At the OFR2 level, Cl6NbRb2 (space group Fm-3m) shows a density of states within about 0.4 eV of the Fermi level of 0.813 states/eV per atom.

At the optPBE-vdW level, Hf substituting for Rh in Ti2Rh (space group I4/mmm) (1 in 9) shows a density of states within about 0.4 eV of the Fermi level of 0.960 states/eV per atom.

According to HSE12, a neutral vacancy on the W sublattice (site 3 of 3) in N4V3W3 (space group P4mm) (40-atom cell) has a density of states within about 0.4 eV of the Fermi level of 0.308 states/eV per atom.

According to HSE06, a neutral S-on-Pd antisite defect in PdS2V (space group P-6m2) (36-atom cell) has a density of states within about 0.4 eV of the Fermi level of 0.372 states/eV per atom.

According to optB88-vdW, a neutral Sn vacancy in Mg4Au2Sn (space group R-3m) (28-atom cell) has a density of states within about 0.4 eV of the Fermi level of 0.341 states/eV per atom.

At the HSE06 level, a neutral vacancy on the Ni sublattice (next to 4 Co and 8 Ni) in Co3Ni5Pd2 (space group Cm) (30-atom cell) (remark: doubtful: the cells may be in different spin or electronic states, so their differences needn't come from the stated change) shows a density of states within about 0.4 eV of the Fermi level of 0.327 states/eV per atom, a spin polarisation near the Fermi level of -28.98 %, a net spin moment of the cell of 32.13 μB and a largest spin moment on one atom of 2.354 μB.

According to HSE06, Au2Cu2LiZr (space group Imm2) has a density of states within about 0.4 eV of the Fermi level of 0.434 states/eV per atom.

At the PBEsol level, the neutral Te self-interstitial in InTe8Zr4 (space group R-3m) (26-atom cell) shows a density of states within about 0.4 eV of the Fermi level of 0.419 states/eV per atom.